Formula, Space group, Case, Method, Remark, Result, measured
ZrV3Ru2B, No. 227, -, PBE, -, magnetic moment 0.00 μB per atom, -
ScGa2AlO6, No. 8, -0.75% isotropic strain within the (100) plane, MACE-MPA-0 (machine-learned potential), -, E_strained − E_unstrained 0.833 meV per atom; mean in-plane normal stress in the tension-positive convention -1.704 GPa, -
rutile TiO2, P42/mnm, -, r2SCAN, -, theoretical density 4.230 g/cc; average nearest-neighbor distance 1.952 angstrom; a 4.602 angstrom; unit-cell edge length c 2.961 angstrom; average distance from the Ti site to its 6 nearest neighbors 1.962 angstrom, "density 4.23 g/cm³ (rutile), a = 4.59 Å (tP6)"
AlBNSb, No. 187, -, PET-MAD-S 1.6+D3(BJ) (machine-learned potential), -, incompressibility 66 GPa, -
Ta3VO10, No. 6, -, PET-OMat-S (machine-learned potential), -, lowest ω_opt(Γ) (< 0 if imaginary) -526.2 1/cm, -
Fe2Ru3Ni3, No. 47, "ε_[010] = +2.4%, uniaxial", PET-OMat-S (machine-learned potential), -, E_strained − E_unstrained 3.510 meV per atom; uniaxial normal stress (compression negative) 3.981 GPa, -
AuGaSSe, Cm, -1% biaxial strain in the (001) plane, PBE+D4, -, calculated band-gap energy 0.00 eV, -
triphylite (lithium iron(II) phosphate), -, -, LDA, -, largest local magnetic moment (spin contribution) 3.546 μB, "ordered moment 3.8 μB (olivine, for Fe, neutron diffraction)"
Ti3Mo3C5, No. 8, -, PBE, -, a 5.308 angstrom; lattice constant b 9.159 angstrom; unit-cell edge length c 5.339 angstrom; theoretical density 6.667 g/cc; average nearest-neighbor distance 2.067 angstrom; β (conventional cell) 109.4 degrees, -
Pt3Se4Te2, No. 156, +2% biaxial (0001) strain at constant perpendicular cell length, rev-vdW-DF2, -, calculated band-gap energy 0.00 eV, -
VTa2N3, No. 187, -, PBE, -, E_form -1.31 eV per atom, -
scheelite-type silver pertechnetate, -, "ε_[001] = +2%, uniaxial", r2SCAN+SOC, doubtful, electron effective mass 1.38 m_e, -
ZrCoNiSi2, No. 119, -, SevenNet-0 (machine-learned potential), without LO-TO splitting, highest optical phonon frequency at Γ 471 1/cm, -
BiTaF8, No. 65, -, PBE+D3(BJ), doubtful, electron effective mass 1.17 m_e, -
RhAl5, No. 38, "ε_[010] = +3%, uniaxial", PBEsol, -, volume 15.4 Å³ per atom, -
CuInGeSe4, No. 82, -2% isotropic strain within the (001) plane, AM05, -, volume 25.0 Å³ per atom, -